{"formula": "Hf2Ni5N", "sg": "Cmcm, orthorhombic", "xc": "DFT (r2SCAN)", "formation energy from the elements [eV atom⁻¹]": -0.7}
{"formula": "HfSi6", "sg": "Cmcm, orthorhombic", "xc": "DFT (r2SCAN)", "density ρ [g cm⁻³]": 4.29, "formation energy with respect to competing phases [meV atom⁻¹]": 163, "cohesion energy [eV atom⁻¹]": 4.99, "density of states at the Fermi level [per eV per atom]": 0.29}
{"formula": "rock-salt PbSe", "measured": "formation enthalpy -103 kJ/mol (cubic)", "xc": "DFT (r2SCAN)", "formation energy from the elements [eV atom⁻¹]": -0.7}
{"formula": "Zn4InP5", "sg": "Pca21", "xc": "r²SCAN+rVV10", "cell volume per atom [Å^3/atom]": 18}
{"formula": "BaCu2S2", "sg": "I41/amd", "xc": "DFT (r2SCAN)", "density ρ [g cm⁻³]": 4.36, "formation energy with respect to competing phases [meV atom⁻¹]": 49, "cohesion energy [eV atom⁻¹]": 4.23}
{"formula": "CaMnHf2Se6", "sg": "P-1", "xc": "DFT (r2SCAN)", "density ρ [g cm⁻³]": 5.80, "formation energy with respect to competing phases [meV atom⁻¹]": 129, "cohesion energy [eV atom⁻¹]": 4.78}
{"formula": "Hf3MoAs6", "sg": "P-31m, trigonal", "xc": "r²SCAN+rVV10", "calculated band-gap energy [eV]": 0.0}
{"formula": "ScNbV4In2", "sg": "P4/mmm", "case": "j: 0.5, double counting: fixed, bands: r2scan, kelvin: 600", "xc": "r²SCAN+DMFT at 600 K with J = 0.5 eV and a fixed double counting", "share of the density of states projected onto magnetic ions at the poorer gap edge in dynamical mean-field theory (0 if there is no gap or a wide band sets it) [%]": 0.00}